DFT results

* AgGaAlP5 (110) surface (I-4): r²SCAN surface energy 0.99 J/m2
* As2Se5 (Fdd2): DD-RSH-CAM with spin-orbit coupling theoretical band gap 2.74 eV
* Ca2Pt9Ga8 (R-3m): r²SCAN net moment 0.00 μB/atom
* Y5In2O2 (001) surface (Imma): r²SCAN surface energy 0.98 J/m2
* YThO2N (11-20) surface (P3m1): r²SCAN surface energy 1.28 J/m2
* Co5Pt (02-21) surface (R-3m): r²SCAN surface energy 2.16 J/m2
* Sn3Ge5Si2O20 (P2): r2SCAN with the gap of HSE06, with independent particles highest principal long-wave refractive index 1.93, energy of the single oscillator that stands for its dispersion 11.2 eV
* Ba4SrO4 (116) surface (I4mm): r²SCAN surface energy 0.36 J/m2
* InWO4 (Cmmm): derived from displacements and Berry phases for the dielectric response (r2SCAN+U) lowest polar vibration 92 cm⁻¹
* Sc3AsSe3 (I4132), (310) surface: r2SCAN+rVV10 surface energy 0.78 J/m2
* ZnPt4S5 (I-4m2): r²SCAN density 8.86 g/cm³, energy above competing phases 43 meV/atom, cohesive energy 4.49 eV/atom
* Ba3LaZr2Ti2N8 (Cm): r2SCAN+rVV10 width of the clear window above the lowest plasmon 0.10 eV, width of the hyperbolic range of photon energy 0.11 eV, chroma C* 6, lightness L* 56, redness a* -3, yellowness b* -5
* Hf2Ta2O9 (P2/m): r²SCAN density 7.91 g/cm³, energy above competing phases 24 meV/atom, cohesive energy 7.56 eV/atom
* NbMo4N3 (C2/m): isotropic Eliashberg theory in PBEsol superconducting temperature by isotropic Eliashberg theory 18.2 K
* YTa2NbO6 (Cmcm): PBEsol bulk modulus 176 GPa
* CdMnFe4O8 (F-43m): r2SCAN+U shear modulus 57 GPa, Young's modulus 153 GPa
* TiV2C3 (C2/m): phonons alone in r2SCAN, at 300 K mean free path of electrons at 300 K in r2SCAN 2.9 nm
* Rb6BaPb8O12 (R3), start: r²SCAN: GW (G0W0 from r2SCAN) theoretical band gap 3.31 eV
* GdAu3O6 (C2/m): r²SCAN density 9.84 g/cm³, cohesive energy 4.22 eV/atom
* CdGa4ON4 (R3m): r²SCAN theoretical band gap 0.85 eV
* CuCdAlS3 (Cm): r²SCAN lattice thermal conductivity in its best direction at 300 K by the Boltzmann equation in r2SCAN 6.93 W/(m K)
* CaBiTiNbO6 (R3): r²SCAN energy of formation -2.61 eV/atom
* FeNiPt2 (P4/mmm): r²SCAN largest atomic moment 3.30 μB, magnetisation 1.04 T, size of the spin polarisation at Fermi level 68 %, lead of parallel spins over the best other order 20.4 meV per magnetic atom
* La6Al14Sn18Ge2Sb19 (P-3m1): r²SCAN shear modulus 28 GPa, Young's modulus 71 GPa
* Mg3Nb2O8 (P2/c): PBE0 static permittivity 20.4
* CaNb2O6 (P-3): r²SCAN density 4.46 g/cm³, cohesive energy 6.63 eV/atom; vs lab value: CaNb2O6 (orthorhombic, Pbcn): density 4.7 g/cm³ (single crystal, directly measured, not X-ray, direct density measurement)
* Cu2(NH3)4SO4 (I-42d): r2SCAN, with a whole hole cross-section at the first peak of the O K edge with a whole hole 2.289 Mb, first peak of the O K edge with a whole hole 536.3 eV, first inflection of the O K edge with a whole hole 534.7 eV, tallest peak of the O K edge with a whole hole 536.3 eV
* Ni2V2O7 (C2/m): r2SCAN+U bulk modulus 134 GPa
* Zn4Sb3Te (I-42m): r2SCAN+rVV10, for the best-conducting or the mean polarisation energy of the lowest plasmon for the best-conducting or the mean polarisation 2.36 eV
* KCuS (Pnma): r2SCAN+rVV10 density 2.61 g/cm³, energy above competing phases 24 meV/atom, cohesive energy 3.54 eV/atom
* TcO3 (Pm-3m): r²SCAN volume 13.0 Å³/atom
* Cs3Cu5O4 (P21/c): r2SCAN+U share of the heat-carrying phonons' scattering that is by four-phonon collisions at 300 K by the Boltzmann equation in r2SCAN+U 12.6 %